Compound  System  Method  Remark  (+5/+2) charge transition level above the VBM of amorphous InGaZnO4 [eV]
O vacancy with added N near the amorphous SiO2/amorphous InGaZnO4 interface (model 2)  a-InGaZnO4 side of interface 2, d = 1.3 Å  HISS  one site in one model; the defect moves or rebonds away from this site; includes a wider rearrangement of the stack; an unsure charge correction; the same calculation in HSE06 missed its lab check  2.23